Computed values

## Cu2HgAl2S5 (P1), ordering with Cm symmetry, 37% of pairs unlike
GGA-PBEsol results
ΔE relative to the Cm ordered structure (68% unlike pairs): 98.33 meV/atom